First-principles data

Ga<sub>2</sub>Ni<sub>6</sub>Pr<sub>3</sub> [Im-3m, cubic] by r²SCAN => minimum Ni–Ga interatomic distance 2.50 Å, minimum Pr–Ni interatomic distance 2.84 Å